single Br atom inserted into amorphous WN, in one cell, at the most stable site, with nearby atoms W 2.55, W 2.58, W 2.58, N 2.63, N 2.71, N 2.81, N 2.81, W 3.02, W 3.21, W 3.22 Å away; r²SCAN (remark: a most stable site has a host atom moved to another place, and a lower one may have been missed; a learned potential made the glass); vibrational frequency of Br in the fixed host (lowest of three modes): 177 cm⁻¹; vibrational frequency of Br in the fixed host (middle of three modes): 204 cm⁻¹; vibrational frequency of Br in the fixed host (highest of three modes): 216 cm⁻¹
single Br atom inserted into amorphous TiSi, in one cell, at the highest saddle of the easiest endless path, with nearby atoms Ti 2.43, Si 2.53, Ti 2.64, Si 2.68, Ti 2.79, Ti 2.80, Ti 2.82 Å away; r²SCAN (remark: a learned potential made the glass; no mode is imaginary here, as the unstable one also moves the host); vibrational frequency of Br in the fixed host (lowest of three modes): 101 cm⁻¹; vibrational frequency of Br in the fixed host (middle of three modes): 154 cm⁻¹; vibrational frequency of Br in the fixed host (highest of three modes): 233 cm⁻¹